DFT results

Compound & Space group & System & Method & Remark & Result & experimental value \\
\hline
N2 Ti1 Zr3 & Pm, no. 6 & (010) plane strained biaxially by +2.4% & GGA-PBEsol & - & lattice parameter a 5.405 angstrom; b-axis length 3.173 angstrom; unit-cell edge length c 10.73 angstrom; density 6.307 g/cm^3; mean NN distance 2.190 angstrom; shortest center-to-vertex distance in the Ti coordination polyhedron 2.087 angstrom & - \\
Hf3 Mo1 N2 & Cc, no. 9 & - & PET-OMat-S (machine-learned potential) & without LO-TO splitting & highest phonon wavenumber at q = 0 (without LO–TO splitting) 570 cm^-1 & - \\
B2 C2 Cd3 Pb3 & P-6m2, no. 187 & at a pressure of 16 GPa & GGA-PBE & - & density of states within about 0.2 eV of the Fermi energy 0.320 states/eV per atom & - \\
In1 N2 Y1 & I41/amd, no. 141 & - & SevenNet-l3i5 (machine-learned potential) & - & lowest optical phonon frequency at Γ (imaginary shown as negative) 122.1 cm^-1 & - \\
Mg1 Se2 Zn1 & P3m1, no. 156 & - & LDA & - & bulk elastic modulus 58 GPa & - \\
Ba2 O6 Ti1 Zr1 & P4mm, no. 99 & -2% [100] uniaxial strain & HSE03 & - & theoretical direct band gap 3.851 eV & - \\
NbMo3 & P-1 & - & r²SCAN & - & density of states within about 0.4 eV of the Fermi energy 0.474 states/eV per atom & - \\
Cs2 I6 La1 Li1 & Fm-3m, no. 225 & - & SCAN & - & theoretical band-gap energy 3.57 eV & - \\
stannite Cu2CdGeSe4 & I-42m & -2.4% biaxial strain in the (001) plane & r²SCAN & - & lattice parameter a 5.638 angstrom; unit-cell edge length c 11.44 angstrom; density 5.736 g/cm^3; mean NN distance 2.427 angstrom; shortest center-to-vertex distance in the Ge coordination polyhedron 2.400 angstrom; first-shell Ge bond distance (max.) 2.400 angstrom & unstrained Cu2CdGeSe4 (stannite, I-42m): density 5.707 g/cm³ (300 K, X-ray); unstrained Cu2CdGeSe4 (α, stannite type, I-42m): a = 5.748, c = 11.053 Å \\
hafnium germanate (HfGeO4) & P-421m, no. 113 & - & HSE06 & - & theoretical band-gap energy 4.06 eV & - \\
wurtzite zinc(II) sulfide & - & (0001) plane strained biaxially by -1.5% & PBEsol+D3(BJ) & - & strain energy Es 4.902 meV/atom; ⟨σ∥⟩ (tension positive) -2.546 GPa & - \\
Cu1 F6 In1 Rb2 & Fm-3m, no. 225 & - & PET-OMat-S (machine-learned potential) & - & mean atomic volume 16.7 Å^3/atom & - \\